Simulation summary

Task: estimate the GGA-PBEsol result for PdMnSi (P-62m) (on the lattice of NbMnSi).
Answer: magnetic moment per atom 0.9 μ_B/atom

Task: estimate the PW91 result for Fe2 Mn1 Ni5 Pd4 (Pmm2) ((001) in-plane biaxial strain of +2%).
Answer: magnetic moment per atom 1.2 μ_B/atom

Q: What does GGA-PBE give for N4 Ti2 V1 Zr1 (P2/m) ((010) in-plane biaxial strain of +2%)?
A: The magnetic moment per atom is 0.1 μ_B/atom.

Q: What does r²SCAN give for Co3 Li1 O6 Sr2 (Fmmm)?
A: The magnetic moment per atom is 0.0 μ_B/atom.

Task: estimate the GGA-PBEsol result for Nb3 Se4 Te4 V1 (P3m1) ((10-10) in-plane biaxial strain of +2%).
Answer: magnetic moment per atom 0.1 μ_B/atom

Task: estimate the PBE+U result for Co4InGaO7 (P63/mmc).
Answer: magnetic moment per atom 0.0 μ_B/atom

Q: What does r²SCAN give for Cs1 Fe1 O8 S2 (P-3m1)?
A: The magnetic moment per atom is 0.0 μ_B/atom.

Q: What does GGA-PBEsol give for Fe3 Ni4 Pt1 (R-3m) ((0001) in-plane biaxial strain of +1.5%)?
A: The magnetic moment per atom is 1.4 μ_B/atom.